Computed values

Within r2SCAN, Sr6PtAg5 [Cmmm] is found to have a reflectivity for light of wavelength 450 nm of 49 %, a reflectivity for light of wavelength 550 nm of 48 %, a reflectivity for light of wavelength 633 nm of 45 % and a reflectivity for light of wavelength 650 nm of 44 %. Within r2SCAN, Ba2Mg12Zn5 [R-3m] is found to have a reflectivity for light of wavelength 450 nm of 75 %, a reflectivity for light of wavelength 550 nm of 75 %, a reflectivity for light of wavelength 633 nm of 76 % and a reflectivity for light of wavelength 650 nm of 76 %. Within r²SCAN+rVV10, Ca3N [P6_3/mcm, No. 193] is found to have a reflectivity for light of wavelength 450 nm of 16 %, a reflectivity for light of wavelength 550 nm of 20 %, a reflectivity for light of wavelength 633 nm of 65 % and a reflectivity for light of wavelength 650 nm of 65 %. Within r2SCAN, Sr2Pd3Ge2 [C2/m, No. 12] is found to have a reflectivity for light of wavelength 450 nm of 42 %, a reflectivity for light of wavelength 550 nm of 46 %, a reflectivity for light of wavelength 633 nm of 49 % and a reflectivity for light of wavelength 650 nm of 50 %. Within r2SCAN, La2Pd5Zn5 [Pmmm, No. 47] is found to have a reflectivity for light of wavelength 450 nm of 44 %, a reflectivity for light of wavelength 550 nm of 50 %, a reflectivity for light of wavelength 633 nm of 58 % and a reflectivity for light of wavelength 650 nm of 60 %. Within r2SCAN, τ-boride Hf2Ni21B6 is found to have a reflectivity for light of wavelength 450 nm of 50 %, a reflectivity for light of wavelength 550 nm of 53 %, a reflectivity for light of wavelength 633 nm of 55 % and a reflectivity for light of wavelength 650 nm of 55 %. Gd5Mg3 [P4/mmm, No. 123] was studied in r2SCAN, where its reflectivity for light of wavelength 450 nm equals 51 %, its reflectivity for light of wavelength 550 nm equals 55 %, its reflectivity for light of wavelength 633 nm equals 55 % and its reflectivity for light of wavelength 650 nm equals 55 %. Nb7B6C3 [Cmmm] was studied in r2SCAN, where its reflectivity for light of wavelength 450 nm equals 59 %, its reflectivity for light of wavelength 550 nm equals 62 %, its reflectivity for light of wavelength 633 nm equals 57 % and its reflectivity for light of wavelength 650 nm equals 57 %.